{"formula": "cubic Ir", "sg": "Fm-3m", "case": "isolated 1.78 nm thick (111) slab, 8-atomic-layer slab, ordered H adsorption on the top side at a coverage of 7.8 × 10¹⁴ atoms/cm², conduction along [1-21] at 300 K", "xc": "PBEsol + non-self-consistent spin-orbit coupling on rescaled r2SCAN geometries", "remark": "not checked against measurements", "ballistic conductance per unit width G/W [G₀/nm]": 31.8, "area-normalized ballistic conductance [×10¹⁵ S/m²]": 1.39, "ballistic conductance per unit area normalised by its bulk value": 0.724, "conductivity relative to bulk at the same constant relaxation time": 0.553, "ballistic conductance ratio G/G_clean (same crystallographic direction)": 0.874}
{"formula": "hexagonal MoP", "sg": "P-6m2", "case": "isolated 1.13 nm thick (11-20) slab, number of atomic layers: 7, T: 300 K, transport axis: [0001]", "xc": "RPBE on rescaled r2SCAN geometries", "remark": "not checked against measurements; functionals differ widely on its moments; very sensitive to the Fermi level", "conductance per unit width in the ballistic limit (Fermi energy shifted by -0.2 eV) [G₀/nm]": 9.35, "conductance per unit width in the ballistic limit (Fermi energy shifted by -0.1 eV) [G₀/nm]": 7.38, "conductance per unit width in the ballistic limit (Fermi energy shifted by +0.1 eV) [G₀/nm]": 8.84, "conductance per unit width in the ballistic limit (Fermi energy shifted by +0.2 eV) [G₀/nm]": 9.27}
{"formula": "Rh", "sg": "Fm-3m", "case": "free-standing 1.76 nm thick (111) film, 8 atomic layers, with 8 N atoms/nm² adsorbed in an ordered layer on the top face, 300 K, current along [1-21]", "xc": "r2SCAN", "remark": "not checked against measurements; magnetic here, unlike the bulk, perhaps spuriously; functionals differ widely on its moments; the adsorbed layer is unstable against desorbing as molecules", "conductance per unit width in the ballistic limit (Fermi energy shifted by -0.2 eV) [G₀/nm]": 36.5, "conductance per unit width in the ballistic limit (Fermi energy shifted by -0.1 eV) [G₀/nm]": 36.8, "conductance per unit width in the ballistic limit (Fermi energy shifted by +0.1 eV) [G₀/nm]": 34.7, "conductance per unit width in the ballistic limit (Fermi energy shifted by +0.2 eV) [G₀/nm]": 33.4}
{"formula": "RuAl", "sg": "Pm-3m", "case": "free-standing 0.78 nm thick (111) film, 9 atomic layers, both faces Al-terminated, 300 K, current along [10-1]", "xc": "r2SCAN", "remark": "not checked against measurements", "ballistic conductance per unit width G/W [G₀/nm]": 4.96, "area-normalized ballistic conductance [×10¹⁵ S/m²]": 0.496, "ballistic conductance per unit area normalised by its bulk value": 0.364, "conductivity relative to bulk at the same constant relaxation time": 0.192}
{"formula": "cubic Mo", "sg": "Im-3m", "case": "isolated 1.12 nm thick (110) slab, number of atomic layers: 5, T: 300 K, transport axis: [1-1-1]", "xc": "r2SCAN", "remark": "not checked against measurements", "ballistic conductance per unit width G/W [G₀/nm]": 19.1, "area-normalized ballistic conductance [×10¹⁵ S/m²]": 1.33, "ballistic conductance per unit area normalised by its bulk value": 1.10, "conductivity relative to bulk at the same constant relaxation time": 0.941}